DFT results

* amorphous HfO2 with 6.7 OH per nm², reaction [C6H5N]H* + Y(MeCp)3 → [C6H5N]Y(MeCp)2* + MeCpH (Y(MeCp)3 = tris(methylcyclopentadienyl)yttrium) at a full inhibitor layer of aniline (bound by aniline + OH* → C6H6N* + H2O; 4.2 per nm²), less one molecule per cell,, 1.19 nm² cell: r2SCAN+rVV10 (remark: an unconfirmed saddle; one patch of a glass that a learned potential made) H–C distance of the forming or breaking bond in the activated complex 1.24 Å, Y–N distance of the forming or breaking bond in the activated complex 2.99 Å, N–H distance of the forming or breaking bond in the activated complex 1.64 Å, shortest of the 5 reacting Y–C distances at the transition state 2.79 Å, largest of 5 reacting Y–C interatomic distances at the saddle point 3.09 Å
* amorphous Si3N4 with 4.3 NH2 and 4.3 NH per nm², reaction [C9H21NO3Si]H* + Ru(EtCp)2 → [C9H21NO3Si]Ru(EtCp)* + EtCpH (Ru(EtCp)2 = bis(ethylcyclopentadienyl)ruthenium) at a full inhibitor layer of (3-aminopropyl)triethoxysilane (bound by APTES → SiC9H22NO3* + H*; 1.7 per nm²), less one molecule per cell,, 1.16 nm² cell: r2SCAN+rVV10 (remark: one patch of a glass that a learned potential made; the slab has a lower form) H–C distance of the forming or breaking bond in the activated complex 1.26 Å, Ru–N distance of the forming or breaking bond in the activated complex 2.12 Å, N–H distance of the forming or breaking bond in the activated complex 1.48 Å, shortest of the 5 reacting Ru–C distances at the transition state 2.16 Å, largest of 5 reacting Ru–C interatomic distances at the saddle point 3.24 Å
* Si(100)-(2×1):NH2,H (one pair per dimer, NH2 confined to one side of the dimer row), reaction Si-H* + Ru(tmm)(CO)3 → Si-Ru(CO)3(tmm·H)* (Ru(tmm)(CO)3 = tricarbonyl(trimethylenemethane)ruthenium) at a full inhibitor layer of butanethiol (bound by BuSH + NH2* → C4H9S* + NH3; 3.4 per nm²), less one molecule per cell,, surface cell area 1.18 nm²: r2SCAN+rVV10 (remark: its electronic state is in doubt) H–C distance of the forming or breaking bond in the activated complex 1.24 Å, Ru–Si distance of the forming or breaking bond in the activated complex 4.80 Å, Si–H distance of the forming or breaking bond in the activated complex 2.06 Å, Ru–C distance of the forming or breaking bond in the activated complex 2.91 Å
* methylated amorphous SiO2 (a model of SiOCH), with 2.8 Si-CH3 and 1.4 OH per nm², reaction O-H* + NiCp2 → O-Ni(C5H5)* + CpH (NiCp2 = bis(cyclopentadienyl)nickel) at a full inhibitor layer of (dimethylamino)trimethylsilane (bound by SiMe3(NMe2) + H* → SiC3H9* + C2H7N; 0.7 per nm²), 1.45 nm² cell: r2SCAN+rVV10 (remark: one patch of a glass that a learned potential made; the slab may have a lower form) H–C distance of the forming or breaking bond in the activated complex 1.38 Å, Ni–O distance of the forming or breaking bond in the activated complex 1.91 Å, O–H distance of the forming or breaking bond in the activated complex 1.25 Å, shortest of the 5 reacting Ni–C distances at the transition state 2.15 Å, largest of 5 reacting Ni–C interatomic distances at the saddle point 3.45 Å
* disordered RuO2 on Ru(0001) with an OH density of 3.8 nm⁻² (ruthenium native-oxide model), reaction O-H* + Ru(EtCp)2 → O-Ru(EtCp)* + EtCpH (Ru(EtCp)2 = bis(ethylcyclopentadienyl)ruthenium) at a full inhibitor layer of pyridine (bound by pyridine → pyridine*; 1.9 per nm²), surface cell area 1.57 nm²: r2SCAN+rVV10 (remark: an unconfirmed saddle; one patch of a glass that a learned potential made; the reference layer relaxed to a lower form) H–C distance of the forming or breaking bond in the activated complex 1.34 Å, Ru–O distance of the forming or breaking bond in the activated complex 2.14 Å, O–H distance of the forming or breaking bond in the activated complex 1.30 Å, shortest of the 5 reacting Ru–C distances at the transition state 2.36 Å, largest of 5 reacting Ru–C interatomic distances at the saddle point 3.61 Å
* amorphous Al2O3 with 7.2×10¹⁴ OH/cm², reaction [C6H5N]H* + ZnEt2 → [C6H5N]ZnEt* + C2H6 (ZnEt2 = diethylzinc) at a full inhibitor layer of aniline (bound by aniline + OH* → C6H6N* + H2O; 4.5 per nm²), less one molecule per cell,, surface cell area 1.11 nm²: r2SCAN+rVV10 (remark: an unconfirmed saddle; one patch of a glass that a learned potential made; the slab has a lower form) H–C distance of the forming or breaking bond in the activated complex 1.50 Å, Zn–N distance of the forming or breaking bond in the activated complex 2.09 Å, N–H distance of the forming or breaking bond in the activated complex 1.30 Å, Zn–C distance of the forming or breaking bond in the activated complex 2.20 Å
* Cu(111) (clean surface), reaction [C2H4S2]H* + Ru(EtCp)2 → [C2H4S2]Ru(EtCp)* + EtCpH (Ru(EtCp)2 = bis(ethylcyclopentadienyl)ruthenium) at a full inhibitor layer of 1,2-ethanedithiol (bound by ethanedithiol → C2H5S2* + ½ H2; 6.1 per nm²), surface cell area 1.48 nm²: r2SCAN+rVV10 H–C distance of the forming or breaking bond in the activated complex 1.63 Å, Ru–S distance of the forming or breaking bond in the activated complex 2.39 Å, S–H distance of the forming or breaking bond in the activated complex 1.49 Å, shortest of the 5 reacting Ru–C distances at the transition state 2.13 Å, largest of 5 reacting Ru–C interatomic distances at the saddle point 3.14 Å